{"formula": "6-layer stack of InSe in AbbA BccB AbbA BccB AbbA BccB stacking", "case": "sites lettered from the bottom, anions in capitals", "xc": "optB86b-vdW", "remark": "not checked against measurements; sensitive to the choice of valence shells", "interlayer binding energy per interface [meV/Å²]": 18.84}
{"formula": "HfSSe (S-Hf-Se from the bottom) on HfS₂ bilayer sliding from AbC AbC to AbC BcA stacking", "case": "sites lettered from the bottom, anions in capitals, strained to a common lattice", "xc": "optB86b-vdW", "remark": "not checked against measurements; sensitive to the choice of valence shells", "interlayer binding energy for AbC AbC stacking [meV/Å²]": 21.82, "sliding activation energy out of AbC AbC stacking [meV per unit cell]": 28.24, "sliding barrier per area out of AbC AbC stacking [meV/Å²]": 2.461, "sliding barrier relative to AbC BcA stacking [meV per unit cell]": 3.13, "peak interlayer shear stress (AbC AbC start) [MPa]": 463}
{"formula": "heterobilayer of monolayer H-MoTe₂ over a polar monolayer of CuBiP₂S₆", "case": "√3×√3 on 1×1 cells, rotated by 30°, the polar layer strained to fit, the polar layer's dipole away from H-MoTe2, which lies on its side without the Cu", "xc": "optB86b-vdW", "remark": "not checked against measurements; sensitive to the choice of valence shells", "binding energy per area between adjacent layers [meV/Å²]": 22.42, "vdW gap d_vdW (atomic plane to atomic plane) [Å]": 3.310}
{"formula": "a stack of α-In2Se3 (fourfold side up), α-In2Se3 (fourfold side down) and α-In2Se3 (fourfold side down) (bottom to top) in AcBbA CaAbC BcCaB stacking", "case": "sites lettered from the bottom, anions in capitals", "xc": "rev-vdW-DF2", "remark": "not checked against measurements; rough, as the gap is nearly or fully closed; sensitive to the choice of valence shells", "interlayer binding energy per interface [meV/Å²]": 16.26}
{"formula": "3-monolayer-thick MoS₂ film stacked as AbA CaC AbA", "case": "sites lettered from the bottom, anions in capitals", "xc": "rev-vdW-DF2", "remark": "not checked against measurements; this method probably binds layers somewhat too strongly", "interlayer binding energy per interface [meV/Å²]": 22.61}
{"formula": "bilayer of GaSe-type Ga2SSe (S-Ga-Ga-Se from the bottom) on H-MoTe2 sliding from AbA BccB to AbA CaaC stacking", "case": "sites lettered from the bottom, anions in capitals, strained to a common lattice", "xc": "optB86b-vdW", "remark": "not checked against measurements; sensitive to the choice of valence shells", "interlayer binding energy (in AbA BccB stacking) [meV/Å²]": 21.48, "sliding barrier (out of AbA BccB stacking) [meV per unit cell]": 22.58, "sliding barrier per area (out of AbA BccB stacking) [meV/Å²]": 2.016, "sliding barrier (out of AbA CaaC stacking) [meV per unit cell]": 10.04, "peak interlayer shear stress (out of AbA BccB stacking) [MPa]": 445}
{"formula": "heterobilayer of monolayer H-MoTe₂ over a polar monolayer of CuInP₂S₆", "case": "√3×√3 on 1×1 cells, rotated by 30°, the polar layer strained to fit, the polar layer's dipole away from H-MoTe2, which lies on its side without the Cu", "xc": "rev-vdW-DF2", "remark": "not checked against measurements; sensitive to the choice of valence shells", "binding energy per area between adjacent layers [meV/Å²]": 19.87, "vdW gap d_vdW (atomic plane to atomic plane) [Å]": 3.290}
{"formula": "5-layer stack of BN in Ab Bc Cb Ac Ca stacking", "case": "sites lettered from the bottom, anions in capitals", "xc": "rev-vdW-DF2", "remark": "not checked against measurements; this method probably binds layers somewhat too strongly", "interlayer binding energy per interface [meV/Å²]": 21.22}
{"formula": "monolayer boron phosphide on a polar monolayer of CuInP2Se6", "case": "2×2 on 1×1 cells, the polar layer strained to fit, the polar layer's dipole away from boron phosphide, which lies on its side without the Cu", "xc": "r2SCAN+rVV10", "remark": "not checked against measurements", "binding energy per area between adjacent layers [meV/Å²]": 14.18, "vdW gap d_vdW (atomic plane to atomic plane) [Å]": 3.700, "ΔV (vacuum above minus vacuum below) [V]": -0.280, "electron transfer from the polar layer to boron phosphide [×10¹² cm⁻²]": -4.17}
{"formula": "an antiparallel bilayer of CdI2-type ZnCl2 on HfS2 sliding from AbC AcB to AbC BaC stacking", "case": "sites lettered from the bottom, anions in capitals, strained to a common lattice", "xc": "optB86b-vdW", "remark": "not checked against measurements; this method probably binds layers somewhat too strongly", "E_bind in the AbC AcB configuration [meV/Å²]": 18.77, "barrier height for sliding out of AbC AcB stacking [meV per unit cell]": 15.22, "area-normalised sliding barrier from the AbC AcB stacking [meV/Å²]": 1.368, "barrier height for sliding out of AbC BaC stacking [meV per unit cell]": 7.48}
{"formula": "bilayer of H-WSeTe (Se-W-Te from the bottom) on H-WSeTe (Te-W-Se from the bottom) sliding from AbA BcB to AbA CaC stacking", "case": "sites lettered from the bottom, anions in capitals", "xc": "rev-vdW-DF2", "remark": "not checked against measurements; sensitive to the choice of valence shells", "binding energy per area between adjacent layers [meV/Å²]": 22.79, "barrier height along the sliding path [meV per unit cell]": 19.62, "lateral sliding barrier divided by the in-plane cell area [meV/Å²]": 1.944, "maximum lateral force per unit area during interlayer sliding [MPa]": 500}
{"formula": "a parallel bilayer of CdI2-type ZnCl2 on PtS2 sliding from AbC AbC to AbC BcA stacking", "case": "sites lettered from the bottom, anions in capitals, strained to a common lattice", "xc": "optB86b-vdW", "remark": "not checked against measurements; this method probably binds layers somewhat too strongly", "interlayer binding energy for AbC AbC stacking [meV/Å²]": 18.54, "sliding activation energy out of AbC AbC stacking [meV per unit cell]": 13.81, "sliding barrier per area out of AbC AbC stacking [meV/Å²]": 1.271, "sliding barrier relative to AbC BcA stacking [meV per unit cell]": 12.34}
{"formula": "monolayer boron phosphide on a polar monolayer of α-In2Se3-type Ga2Se3", "case": "2×2 on √3×√3 cells, rotated by 30°, the polar layer strained to fit, the polar layer's dipole towards boron phosphide, which lies on its fourfold side", "xc": "r2SCAN+rVV10", "remark": "not checked against measurements", "binding energy per area between adjacent layers [meV/Å²]": 13.90, "vdW gap d_vdW (atomic plane to atomic plane) [Å]": 3.730, "ΔV (vacuum above minus vacuum below) [V]": 1.390, "electron transfer from the polar layer to boron phosphide [×10¹² cm⁻²]": -3.41}
{"formula": "bilayer of GaSe-type Ga2SeTe (Se-Ga-Ga-Te from the bottom) sliding from AbbA BaaB to AbbA CbbC stacking", "case": "sites lettered from the bottom, anions in capitals", "xc": "DFT (LDA)", "remark": "not checked against measurements; the LDA lacks long-range dispersion", "interlayer binding energy (in AbbA CbbC stacking) [meV/Å²]": 9.73}
{"formula": "MoS₂-MoS₂-WS₂ van der Waals stack with stacking sequence AbA-CaC-AbA from the bottom up", "case": "sites lettered from the bottom, anions in capitals, strained to a common lattice", "xc": "rev-vdW-DF2", "remark": "not checked against measurements; this method probably binds layers somewhat too strongly", "interlayer binding energy per interface [meV/Å²]": 22.56}
{"formula": "5-layer MoSe₂ film with layer sequence AbA BcB AbA BcB CaC (anion sites in capitals, lettered from the bottom)", "case": "sites lettered from the bottom, anions in capitals", "xc": "r2SCAN+rVV10", "remark": "not checked against measurements", "interlayer binding energy per interface [meV/Å²]": 21.73}
{"formula": "bilayer of CdI₂-prototype ZnBr₂ with antiparallel layers sliding from the AbC AcB to the AbC BaC stacking", "case": "sites lettered from the bottom, anions in capitals", "xc": "DFT (LDA)", "remark": "not checked against measurements; the LDA lacks long-range dispersion", "binding energy per area between adjacent layers [meV/Å²]": 7.56}
{"formula": "a 4-layer stack of WSe2 in AbA CaC AcA CbC stacking", "case": "sites lettered from the bottom, anions in capitals", "xc": "rev-vdW-DF2", "remark": "not checked against measurements; sensitive to the choice of valence shells", "interlayer binding energy per interface [meV/Å²]": 22.65}
{"formula": "parallel bilayer of CdI2-type CaCl2 sliding from AbC AbC to AbC BcA stacking", "case": "sites lettered from the bottom, anions in capitals", "xc": "DFT (LDA)", "remark": "not checked against measurements; the LDA lacks long-range dispersion", "interlayer binding energy (in AbC BcA stacking) [meV/Å²]": 7.40}
{"formula": "ZrSe₂-supported ZrSSe layer (Se-Zr-S bottom to top) under the AbC AcB → AbC BaC sliding transition", "case": "sites lettered from the bottom, anions in capitals, strained to a common lattice", "xc": "rev-vdW-DF2", "remark": "not checked against measurements; sensitive to the choice of valence shells", "E_bind in the AbC AcB configuration [meV/Å²]": 19.11, "barrier height for sliding out of AbC AcB stacking [meV per unit cell]": 14.77, "area-normalised sliding barrier from the AbC AcB stacking [meV/Å²]": 1.219, "barrier height for sliding out of AbC BaC stacking [meV per unit cell]": 12.37, "peak interlayer shear stress (AbC AcB start) [MPa]": 276}
{"formula": "bilayer of GaSe-type Ga2SSe (S-Ga-Ga-Se from the bottom) on HfS2 sliding from AbC AbbA to AbC BccB stacking", "case": "sites lettered from the bottom, anions in capitals, strained to a common lattice", "xc": "rev-vdW-DF2", "remark": "not checked against measurements; sensitive to the choice of valence shells", "interlayer binding energy (in AbC AbbA stacking) [meV/Å²]": 17.32, "ΔE_slide out of AbC AbbA stacking [meV per unit cell]": 22.25, "sliding barrier per area out of AbC AbbA stacking [meV/Å²]": 1.924, "sliding barrier per unit cell out of AbC BccB stacking [meV per unit cell]": 6.99, "peak interlayer shear stress (out of AbC AbbA stacking) [MPa]": 407}
{"formula": "PtSe₂(1L)/Ga₂S₃(1L) stack (polar Ga₂S₃, α-In₂Se₃ prototype)", "case": "1×1 on 1×1 cells, the polar layer strained to fit, the polar layer's dipole towards PtSe2, which lies on its fourfold side", "xc": "rev-vdW-DF2", "remark": "not checked against measurements; sensitive to the choice of valence shells", "binding energy per area between adjacent layers [meV/Å²]": 17.44, "vdW gap d_vdW (atomic plane to atomic plane) [Å]": 2.950}
{"formula": "HfS₂ monolayer on a polar CuInP₂S₆ monolayer", "case": "√3×√3 on 1×1 cells, rotated by 30°, the polar layer strained to fit, the polar layer's dipole towards HfS2, which lies on its side with the Cu", "xc": "rev-vdW-DF2", "remark": "not checked against measurements; this method probably binds layers somewhat too strongly", "binding energy per area between adjacent layers [meV/Å²]": 18.94}
{"formula": "monolayer HfSe2 on a polar monolayer of CuBiP2Se6", "case": "√3×√3 on 1×1 cells, rotated by 30°, the polar layer strained to fit, the polar layer's dipole towards HfSe2, which lies on its side with the Cu", "xc": "r2SCAN+rVV10", "remark": "not checked against measurements", "binding energy per area between adjacent layers [meV/Å²]": 17.31, "vdW gap d_vdW (atomic plane to atomic plane) [Å]": 3.200, "ΔV (vacuum above minus vacuum below) [V]": 0.217, "interlayer electron transfer (polar layer → HfSe₂) [×10¹² cm⁻²]": 1.80}
{"formula": "GaS monolayer on a polar α-In₂Se₃ monolayer", "case": "2×2 on √3×√3 cells, rotated by 30°, the polar layer strained to fit, the polar layer's dipole towards GaS, which lies on its fourfold side", "xc": "rev-vdW-DF2", "remark": "not checked against measurements; sensitive to the choice of valence shells", "binding energy per area between adjacent layers [meV/Å²]": 12.18, "vdW gap d_vdW (atomic plane to atomic plane) [Å]": 3.390}
{"formula": "4-layer GaSe in the AbbA-BaaB-AbbA-BaaB stacking order", "case": "sites lettered from the bottom, anions in capitals", "xc": "DFT (LDA)", "remark": "not checked against measurements; the LDA lacks long-range dispersion", "interlayer binding energy per interface [meV/Å²]": 8.80}
{"formula": "a bilayer of ZrSSe (S-Zr-Se from the bottom) on ZrSSe (Se-Zr-S from the bottom) sliding from AcB CaB to AcB AbC stacking", "case": "sites lettered from the bottom, anions in capitals", "xc": "rev-vdW-DF2", "remark": "not checked against measurements; sensitive to the choice of valence shells", "binding energy per area between adjacent layers [meV/Å²]": 17.75, "barrier height along the sliding path [meV per unit cell]": 11.95, "lateral sliding barrier divided by the in-plane cell area [meV/Å²]": 1.001, "maximum lateral force per unit area during interlayer sliding [MPa]": 234}
{"formula": "HfS₂-supported PtSSe layer (S-Pt-Se bottom to top) under the AbC AcB → AbC BaC sliding transition", "case": "sites lettered from the bottom, anions in capitals, strained to a common lattice", "xc": "r2SCAN+rVV10", "remark": "not checked against measurements", "E_bind in the AbC AcB configuration [meV/Å²]": 17.93, "barrier height for sliding out of AbC AcB stacking [meV per unit cell]": 20.24, "area-normalised sliding barrier from the AbC AcB stacking [meV/Å²]": 1.787, "barrier height for sliding out of AbC BaC stacking [meV per unit cell]": 11.14, "peak interlayer shear stress (AbC AcB start) [MPa]": 389}
{"formula": "monolayer ZrSe2 on a polar monolayer of α-In2Se3-type Al2Se3", "case": "1×1 on 1×1 cells, the polar layer strained to fit, the polar layer's dipole away from ZrSe2, which lies on its sixfold side", "xc": "optB86b-vdW", "remark": "not checked against measurements; sensitive to the choice of valence shells", "binding energy per area between adjacent layers [meV/Å²]": 21.95, "vdW gap d_vdW (atomic plane to atomic plane) [Å]": 3.050}
{"formula": "bilayer of GaSe-type Ga2SSe (S-Ga-Ga-Se from the bottom) on PtSe2 sliding from AbC AccA to AbC BaaB stacking", "case": "sites lettered from the bottom, anions in capitals, strained to a common lattice", "xc": "r2SCAN+rVV10", "remark": "not checked against measurements", "interlayer binding energy (in AbC BaaB stacking) [meV/Å²]": 16.55, "sliding barrier per unit cell out of AbC BaaB stacking [meV per unit cell]": 18.82, "sliding barrier per area (out of AbC BaaB stacking) [meV/Å²]": 1.609, "sliding barrier height leaving AbC AccA stacking [meV per unit cell]": 14.96}
{"formula": "WSe₂ monolayer on a polar CuBiP₂Se₆ monolayer", "case": "2×2 on 1×1 cells, the polar layer strained to fit, the polar layer's dipole away from WSe2, which lies on its side without the Cu", "xc": "rev-vdW-DF2", "remark": "not checked against measurements; sensitive to the choice of valence shells", "binding energy per area between adjacent layers [meV/Å²]": 17.35, "vdW gap d_vdW (atomic plane to atomic plane) [Å]": 3.380}
{"formula": "bilayer of α-In₂Se₃-type Al₂Se₃ (fourfold side up) on α-In₂Se₃-type Al₂Se₃ (fourfold side down) sliding from AbBcA BaCcB to AbBcA CbAaC stacking", "case": "sites lettered from the bottom, anions in capitals", "xc": "optB86b-vdW", "remark": "not checked against measurements; sensitive to the choice of valence shells", "binding energy per area between adjacent layers [meV/Å²]": 19.90, "maximum lateral force per unit area during interlayer sliding [MPa]": 287}